SiC: 4H-SiC with 1 C, 2 N and 1 P added, and 3 Si removed, structure cbda76; PBEsol; energy relative to the initial configuration: -12.96 eV
Si: the Si(001) surface with 1 B, 2 Cl and 3 Si added, structure fb9d25; PBEsol; energy relative to the initial configuration: -2.82 eV